O transport along the Σ9 (114) symmetric [1-10]-tilt grain boundary in face-centered cubic Ir
functional: r2SCAN meta-GGA
remark: this method missed its lab check
energy change on segregation from the lowest-energy site in bulk Ir (negative if energetically favourable): -1.52 eV